Simulation summary

- amorphous InGaZnO4 of low density (4.75 g/cm³), 13 O atoms (those within 4 Å of the defect) at an O vacancy holding one H (charge +1; as H on metal; the missing O was bonded to 2 In and 1 Ga; nearest metals Ga at 1.8 Å, In at 2.3 Å, In at 2.4 Å, Ga at 3.3 Å and Zn at 3.4 Å): r²SCAN (remark: not checked against measurements; a learned potential made the glass; without the cell's charged background, about 0.2 eV higher per unit of positive charge) mean O 1s binding energy shift in the initial-state approximation, relative to the same atoms without the defect 0.25 eV